Simulation summary

4H-SiC(0001) with a monolayer of H bonded atop the surface Si atoms, one per Si, reaction Si-H* + SiH3(NiPr2) → Si-SiH3* + HNiPr2 (ligand exchange on a hydrogen-ended surface), 0.98 nm² supercell | HSE06-D3(BJ)//r2SCAN+rVV10 (remark: on the hexagonally stacked one of this polytype's two terraces) | calculated initial band gap E_g of the thin slab with its surface states: 3.44 eV | E_HOMO − E_vac of the slab before the reaction step: -6.52 eV | energy of the slab's lowest unoccupied state relative to the vacuum level before reaction: -3.08 eV | calculated band gap of the thin slab after the reaction step (surface states included, any gas-phase product removed): 3.44 eV | energy of the slab's highest occupied state with respect to vacuum after reaction and desorption of any gaseous byproduct: -6.50 eV | position of the reacted slab's lowest empty electronic state relative to E_vac after release of any product gas: -3.06 eV
Si(110), with one F on each top Si atom, etch step (*Si)(*SiF)2SiF + F2(g) → (*Si)(*SiF)SiF2 + *SiF2 (F2 breaking the Si-Si chain bond), 1.25 nm² cell | r2SCAN+rVV10 (remark: its k-points omit Γ, so the gap may be too wide) | calculated energy gap E_g of the thin slab with its surface states prior to the reaction: 2.00 eV | calculated E_g of the thin slab at the TS, surface states included: 0.70 eV